Computed values

Calculations on a Zn atom (bonded to 4 O at 1.89 to 1.96 Å) in amorphous InGaZnO4 of low density (4.75 g/cm³) (defect-free, quenched sample 5) with LAK on r2SCAN geometries (remark: such values missed their lab check; a learned potential made the glass) yield a ⁶⁷Zn quadrupolar coupling constant C_Q of 10.0 MHz.